Computed values

At the r2SCAN meta-GGA level, HfZr2Ti3Al6 [C2/m] shows a volumetric mass density of 5.247 g/cm3, an average distance from each atom to its closest neighbor of 2.897 Å, an a-axis length of 10.14 Å, a lattice parameter b of 5.816 Å, a cell length c of 7.149 Å and a β (conventional cell) of 90.55 degrees.
According to r2SCAN meta-GGA, CaZrSb2 [R3m] has a volumetric mass density of 5.416 g/cm3, an average distance from each atom to its closest neighbor of 2.999 Å, an a-axis length of 4.215 Å, a cell length c of 22.41 Å and an average distance from the Zr site to its 6 nearest neighbors of 2.950 Å.
According to r2SCAN meta-GGA, beta-mercury(II) sulfide (+1% [001] uniaxial strain) has a volumetric mass density of 7.408 g/cm3, an average distance from each atom to its closest neighbor of 2.568 Å, a shortest Hg nearest-neighbour distance of 2.568 Å, a maximum first-shell bond length around mercury of 2.568 Å and an average transverse strain of -0.441 %. In experiments on unstrained HgS (metacinnabar, F-43m), the density is 7.712 g/cm³ (X-ray).
At the r2SCAN meta-GGA level, In6AsPS4 [C2/m] shows a volumetric mass density of 5.813 g/cm3, an average distance from each atom to its closest neighbor of 2.768 Å, an a-axis length of 20.47 Å, a lattice parameter b of 3.972 Å, a cell length c of 6.884 Å and a β (conventional cell) of 109.6 degrees.
At the DFT (PBEsol) level, Lu2Ni2Te [P-6m2] shows a volumetric mass density of 9.640 g/cm3, an average distance from each atom to its closest neighbor of 2.671 Å, an a-axis length of 3.956 Å, a cell length c of 7.561 Å and an average distance from the Lu site to its 9 nearest neighbors of 2.929 Å.
At the r2SCAN meta-GGA level, Cu3Ag [I4/mmm] shows a volumetric mass density of 9.576 g/cm3, an average distance from each atom to its closest neighbor of 2.635 Å, an a-axis length of 3.727 Å, a cell length c of 7.453 Å and an average distance from the Ag site to its 12 nearest neighbors of 2.635 Å.
According to HSE06 hybrid DFT, pyrite-type magnesium dioxide (-3% [001] uniaxial strain) has a volumetric mass density of 3.364 g/cm3, an average distance from each atom to its closest neighbor of 1.650 Å, a shortest Mg nearest-neighbour distance of 2.037 Å, a maximum first-shell bond length around magnesium of 2.090 Å and an average transverse strain of 0.742 %. In the lab, unstrained MgO2 (Pa-3) shows a density of 3.3 g/cm³.
According to r2SCAN+rVV10, Mn2AsPSe8 [P-1] has a volumetric mass density of 5.383 g/cm3, an average distance from each atom to its closest neighbor of 2.469 Å, an a-axis length of 6.297 Å, a lattice parameter b of 7.083 Å, a cell length c of 7.130 Å and an average bond length from As to its 6 closest atoms of 2.583 Å.
At the r2SCAN meta-GGA level, Ga2Al2Te3SSe2 [P1] shows a volumetric mass density of 4.440 g/cm3, an average distance from each atom to its closest neighbor of 2.420 Å, an a-axis length of 6.931 Å, a lattice parameter b of 7.075 Å, a cell length c of 7.152 Å and an average bond length from S to its 2 closest atoms of 2.215 Å.
At the r2SCAN meta-GGA level, WNb2C3 [Amm2] shows a volumetric mass density of 10.04 g/cm3, an average distance from each atom to its closest neighbor of 2.231 Å, an a-axis length of 2.857 Å, a lattice parameter b of 2.998 Å, a cell length c of 15.67 Å and an average distance from the Nb site to its 6 nearest neighbors of 2.265 Å.
According to r2SCAN meta-GGA, HfNb2VC4 [P4/mmm] has a volumetric mass density of 8.707 g/cm3, an average distance from each atom to its closest neighbor of 2.227 Å, an a-axis length of 4.453 Å, a cell length c of 4.456 Å and an average distance from the Nb site to its 6 nearest neighbors of 2.227 Å.
According to DFT (PBEsol), V4Fe5CoAl2 [I4/mmm] has a volumetric mass density of 7.246 g/cm3, an average distance from each atom to its closest neighbor of 2.425 Å, an a-axis length of 4.009 Å, a cell length c of 17.00 Å, an average bond length from Fe to its 14 closest atoms of 2.618 Å and an average bond length from Co to its 14 closest atoms of 2.615 Å.
At the r2SCAN meta-GGA level, Zr2Si3 [Fdd2] shows a volumetric mass density of 5.380 g/cm3, an average distance from each atom to its closest neighbor of 2.586 Å, an a-axis length of 8.984 Å, a lattice parameter b of 13.38 Å, a cell length c of 5.478 Å and an average distance from the Zr site to its 9 nearest neighbors of 2.849 Å.
According to r2SCAN meta-GGA, Au3Tl2InO6 [C2/m] has a volumetric mass density of 10.62 g/cm3, an average distance from each atom to its closest neighbor of 2.086 Å, an a-axis length of 5.927 Å, a lattice parameter b of 10.27 Å, a cell length c of 6.531 Å and a β (conventional cell) of 107.7 degrees.
According to r2SCAN meta-GGA, Ta6ZnGa2Al3 [C2] has a volumetric mass density of 11.66 g/cm3, an average distance from each atom to its closest neighbor of 2.628 Å, an a-axis length of 8.897 Å, a lattice parameter b of 10.44 Å, a cell length c of 5.142 Å and a β (conventional cell) of 125.2 degrees.
At the HSE06+D3 level, Pb2ZnI6 [P-31m] shows a volumetric mass density of 5.577 g/cm3, an average distance from each atom to its closest neighbor of 2.963 Å, an a-axis length of 7.740 Å, a cell length c of 7.122 Å and an average distance from the Zn site to its 6 nearest neighbors of 2.888 Å.
According to r2SCAN meta-GGA, Ba2CuSi [R3m] has a volumetric mass density of 4.101 g/cm3, an average distance from each atom to its closest neighbor of 2.925 Å, an a-axis length of 4.393 Å, a cell length c of 26.63 Å and an average distance from the Cu site to its 3 nearest neighbors of 2.536 Å.
According to r2SCAN meta-GGA, CaTaP2 [R-3m] has a volumetric mass density of 6.110 g/cm3, an average distance from each atom to its closest neighbor of 2.624 Å, an a-axis length of 3.668 Å, a cell length c of 19.80 Å and an average distance from the Ta site to its 6 nearest neighbors of 2.558 Å.
At the r2SCAN+rVV10 level, Sb4Si3GeS4 [I-42m] shows a volumetric mass density of 5.133 g/cm3, an average distance from each atom to its closest neighbor of 2.665 Å, an a-axis length of 5.164 Å, a cell length c of 18.73 Å and an average distance from the Sb site to its 9 nearest neighbors of 2.988 Å.
According to r2SCAN+D3(BJ), Zr2SnSSe5 [P3m1] has a volumetric mass density of 5.305 g/cm3, an average distance from each atom to its closest neighbor of 2.667 Å, an a-axis length of 3.778 Å, a cell length c of 18.43 Å and an average distance from the Zr site to its 6 nearest neighbors of 2.663 Å.
According to DFT (PBEsol), Nb2FeZn3 [R-3m] has a volumetric mass density of 8.632 g/cm3, an average distance from each atom to its closest neighbor of 2.600 Å, an a-axis length of 4.916 Å, a cell length c of 12.07 Å and an average distance from the Nb site to its 16 nearest neighbors of 2.917 Å.
At the r2SCAN meta-GGA level, Sr4TeSe3 [P4/mmm] shows a volumetric mass density of 4.544 g/cm3, an average distance from each atom to its closest neighbor of 3.136 Å, an a-axis length of 4.525 Å, a cell length c of 12.76 Å and an average distance from the Te site to its 6 nearest neighbors of 3.232 Å.
At the r2SCAN meta-GGA level, FeSi-type RuGe (+0.5% [110] uniaxial strain) shows a volumetric mass density of 10.07 g/cm3, an average distance from each atom to its closest neighbor of 2.449 Å, a shortest Ru nearest-neighbour distance of 2.446 Å, a maximum first-shell bond length around ruthenium of 2.983 Å and an average transverse strain of -0.141 %.
According to r2SCAN meta-GGA, ZnHgSn2P3Sb [P1] has a volumetric mass density of 5.727 g/cm3, an average distance from each atom to its closest neighbor of 2.480 Å, an a-axis length of 5.926 Å, a lattice parameter b of 5.948 Å, a cell length c of 7.214 Å and an average distance from the Hg site to its 4 nearest neighbors of 2.617 Å.